Compound & Symmetry & Method & Remark & Mixing energy relative to SiC and SnC in the F-43m structure [meV atom⁻¹] \\
\hline
cubic ordered Sn$_{0.25}$Si$_{0.75}$C & P-43m & AM05 & doubtful: it includes the strain energy of another functional's geometry & 88.50 \\